DFT results

We ran r2SCAN+rVV10 shifted to the HSE06 gap on NaLa$_2$AgSe$_4$ (space group P2/m, monoclinic) and found that its calculated absorption onset relative to the band gap is 0.46 eV, its direct-transition absorption onset at α = 10 × 10⁴ cm⁻¹ is 3.17 eV, its direct absorption coefficient at 589 nm is 0.00 per μm and its photovoltaic efficiency limit of a 0.5 μm film from direct optical transitions is 4.9 %.

We ran r2SCAN on MnPt$_6$In (space group Fm-3m, cubic) and found that its In 5p orbital occupancy per atom is 2.2 and its occupied In 5p band center relative to the Fermi level is -4.87 eV.

We ran r2SCAN+rVV10 on LuBa₃Sb₃ (space group C2/c) and found that its average volume of barium atoms by Bader partitioning is 30.8 Å3, its average volume of lutetium atoms by Bader partitioning is 18.6 Å3 and its average volume of antimony atoms by Bader partitioning is 51.4 Å3.

When NaTl2InCl4 (space group P2/m) is calculated with r2SCAN+rVV10, the conduction-band density-of-states effective mass is 0.50 m0, the N$_c$ at 300 K is 8.9e+18 cm⁻³, the energy separation between the two lowest conduction bands is 0.07 eV, the hole effective mass m$_p$* is 0.40 m0, the hole density-of-states effective mass is 0.43 m0 and the effective density of states in the valence band at 300 K is 7.1e+18 cm⁻³.

When FrAs$_4$O$_6$I (space group P6/mmm, hexagonal) is calculated with r2SCAN+rVV10 shifted to the HSE06 gap, the zero-frequency electronic refractive index is 2.03, the high-frequency dielectric constant is 4.12, the n(589 nm) is 2.10, the long-wavelength birefringence is 0.145, the birefringence at 589 nm is 0.168 and the V$_d$ is 21.

We ran r2SCAN on K$_3$Ag$_2$O$_4$ (space group Cmcm, orthorhombic) and found that its conduction-band density-of-states effective mass is 6.7 m0, its N$_c$ at 300 K is 4.3e+20 cm⁻³, its energy offset of the next same-spin conduction band is 0.00 eV, its hole effective mass m$_p$* is 9.1 m0, its hole density-of-states effective mass is 16 m0 and its effective density of states in the valence band at 300 K is 1.6e+21 cm⁻³.

We ran r2SCAN+U+rVV10 on NaYMnBr$_6$ (space group P-31c, trigonal) and found that its ΔE$_f$ is -1.76 eV/atom.

We ran r2SCAN on KLiNpF$_6$ (space group P-31c, trigonal) and found that its volume magnetization μ$_{0M}$ is 0.23 T.

We ran r2SCAN on Pt$_6$Ge$_5$ (space group P2$_1$/m, monoclinic) (remark: metallic, and in good metals electrons carry most of the heat) and found that its K/G is 2.96, its v$_l$ is 4.13 km/s, its transverse speed of sound is 1.99 km/s, its v$_m$ is 2.24 km/s, its Debye temperature is 262 K and its minimal lattice thermal conductivity (k$_{min}$) is 0.70 W/(m K).

We ran r2SCAN on Zr$_4$In$_2$CN (space group P-3m1, trigonal) and found that its atomic volume is 18.0 Å³/atom.

We ran r2SCAN on La$_2$Ni$_4$RhGe$_3$ (space group P-4m2, tetragonal) and found that its reflectivity at 450 nm is 45 %, its reflectivity at 550 nm is 48 %, its reflectivity at 633 nm is 56 % and its reflectivity at 650 nm is 57 %.

We ran r2SCAN on TaWCo$_6$ (space group P-6m2, hexagonal) and found that its Ta 5d orbital occupancy per atom is 4.2, its occupied Ta 5d band center relative to the Fermi level is -3.16 eV, its W 5d orbital occupancy per atom is 5.1, its occupied W 5d band center relative to the Fermi level is -3.32 eV, its Co 3d orbital occupancy per atom is 7.8 and its occupied Co 3d band center relative to the Fermi level is -2.20 eV.